[r²SCAN] LiDyGe in P-62m: maximum ρλ over the transport axes = 523 ×10⁻¹⁶ Ω m²
[r²SCAN] Sr2Pd3Ga2 in C2/m: maximum ρλ over the transport axes = 37.8 ×10⁻¹⁶ Ω m²